Crystal  Symmetry  System  Functional  Remark  Defect formation energy [eV]
SrZnSb2  I4/mmm  neutral Zn-on-Sb antisite (8-fold site), 40-atom cell, from the pure elements  PET-OMAD-S (machine-learned potential)  -  0.7
CrB2 (chromium diboride)  P63/mmc, hexagonal  neutral V(B) defect (site 1 of 3), B-rich environment, 48 atoms per supercell  HSE06  doubtful: it includes the strain energy of another functional's geometry  1.5
SrHfP2  R3m  neutral Li interstitial, 28-atom cell, from the pure elements  LDA  doubtful: it includes the strain energy of another functional's geometry  -0.9
Ga7CuBa2  P4mm, tetragonal  neutral V(Ga) defect (site 3 of 5), 30-atom cell, chemical potentials of the pure elements  PBEsol  doubtful  1.5
SnGe2Si4  Imm2  neutral Sn vacancy (next to 4 Si), 28-atom cell, from the pure elements  MACE-MPA-0 (machine-learned potential)  doubtful: a label or description may not fit the structure that was computed  1.3
Ti5Ge3  Fmmm, orthorhombic  neutral V(Ti) defect (14-fold site), Ti-rich environment, 32 atoms per supercell  HSE06  doubtful: it includes the strain energy of another functional's geometry  2.5
ordered LaZn2Ga0.5Al1.5  P-4m2, tetragonal  neutral Ga(Zn) defect (site 3 of 3), 30-atom cell, chemical potentials of the pure elements  PET-MAD-S 1.6 (machine-learned potential)  -  -0.2
AlAgRuTi  I-4m2, tetragonal  neutral Ag(Ti) defect, 36-atom cell, chemical potentials of the pure elements  r²SCAN  -  0.6
Co4LaCa  F-43m, cubic  neutral V(Ca) defect, 24-atom cell, chemical potentials of the pure elements  HSE06  doubtful: it includes the strain energy of another functional's geometry  -3.4
Ga2CoZr  Cmcm, orthorhombic  neutral N(i) defect, 32-atom cell, chemical potentials of the pure elements  HSE06  doubtful: it includes the strain energy of another functional's geometry  0.3
Ba2FeTaO6  P4/mmm  neutral O vacancy (next to 2 Fe), 30-atom cell, from the pure elements  r²SCAN  not the ground state  4.0
Ag2Au3  I4/mmm, tetragonal  neutral V(Au) defect (next to 4 Ag and 8 Au), Ag-rich environment, 25 atoms per supercell  HSE06  doubtful: it includes the strain energy of another functional's geometry  0.6
SnAgNb4C2  P-6m2, hexagonal  neutral Ag(Sn) defect, 32-atom cell, chemical potentials of the pure elements  PBEsol  -  0.1
CrVTi4N6  C2/m, monoclinic  neutral N(i) defect, 24-atom cell, chemical potentials of the pure elements  HSE06  doubtful: it includes the strain energy of another functional's geometry  4.3
ordered Na2AgP0.5Sb0.5  Amm2, orthorhombic  neutral Na(Ag) defect, 32-atom cell, chemical potentials of the pure elements  vdW-DF3-opt1  doubtful: it includes the strain energy of another functional's geometry  0.2
SnAu4Mg2  C2/m, monoclinic  neutral Mg(Sn) defect, 42-atom cell, chemical potentials of the pure elements  HSE06  doubtful: it includes the strain energy of another functional's geometry  -1.2
BeNaAs  P63/mmc, hexagonal  neutral As(i) defect, 54-atom cell, chemical potentials of the pure elements  vdW-DF2  doubtful: it includes the strain energy of another functional's geometry  2.3
CrAl7  Fm-3m  neutral Cr-on-Al antisite (next to 12 Al), 32-atom cell, Al-rich  HSE06  doubtful: it includes the strain energy of another functional's geometry  0.0
AlY3O6  R-3, rhombohedral  neutral V(Al) defect (site 1 of 2), 40-atom cell, chemical potentials of the pure elements  PBEsol  -  12.7
Cs3Ag3P2  R-3m  neutral Cs interstitial, 32-atom cell, from the pure elements  PET-OMAD-S+D3(BJ) (machine-learned potential)  -  1.9
AlGa6AsSb6  Imm2, orthorhombic  neutral Al(i) defect, 28-atom cell, chemical potentials of the pure elements  r2SCAN+D4  doubtful: it includes the strain energy of another functional's geometry  2.7
ordered Sc0.5Ga0.25Al0.25N  Pm, monoclinic  neutral V(Sc) defect (site 1 of 2), 32-atom cell, chemical potentials of the pure elements  PBEsol  doubtful: the run may have ended in a false, metastable or unconverged electronic or spin state  9.6
AlAu  P4/nmm, tetragonal  neutral C(i) defect, Al-rich environment, 32 atoms per supercell  r²SCAN  -  2.5
Sn2NbS6  R-3, rhombohedral  neutral Li(i) defect, 36-atom cell, chemical potentials of the pure elements  r2SCAN+D3(BJ)  -  -2.6
Mo3Ti3Ge2Si  P31m, trigonal  neutral V(Mo) defect, 27-atom cell, chemical potentials of the pure elements  HSE06  doubtful: it includes the strain energy of another functional's geometry  1.7
Zn8Ru3Y3  C2/m, monoclinic  neutral Ru(i) defect, 28-atom cell, chemical potentials of the pure elements  r²SCAN  -  1.1
HgCd2SeTe2  Cm, monoclinic  neutral Cd(Hg) defect, 36-atom cell, chemical potentials of the pure elements  r2SCAN+SOC  doubtful: it includes the strain energy of another functional's geometry  -0.8
Ga9Co2Ba  P6/mmm, hexagonal  neutral V(Ga) defect (10-fold site), 24-atom cell, chemical potentials of the pure elements  SG4  doubtful: it includes the strain energy of another functional's geometry  1.6
Zn7S5Te2  Cm, monoclinic  neutral V(Zn) defect (site 3 of 7), 28-atom cell, chemical potentials of the pure elements  r2SCAN-L  doubtful: it includes the strain energy of another functional's geometry  2.9
InPd6Hf  P4/mmm, tetragonal  neutral In(Pd) defect (next to 4 In and 8 Pd), 32-atom cell, chemical potentials of the pure elements  PBEsol+SOC  -  -0.2
CuPd14Mn  P4/mmm, tetragonal  neutral V(Pd) defect (site 3 of 5), 32-atom cell, chemical potentials of the pure elements  r2SCAN+rVV10  -  1.6
Rh3IrCa2  R-3m, rhombohedral  neutral Rh(Ir) defect, 24-atom cell, chemical potentials of the pure elements  SevenNet-l3i5 (machine-learned potential)  -  0.2